Simulation summary

According to r2SCAN, magnesium thiogallate (MgGa2S4) (I-4, No. 82) has a largest longitudinal e of 0.22 C/m², a largest longitudinal d of 3.5 pC/N, a largest shear d of 9.8 pC/N, a size of hydrostatic d of 0.0 pC/N, a largest longitudinal g of 50.0 mV m/N and a largest thickness coupling k2 of 0.8 %.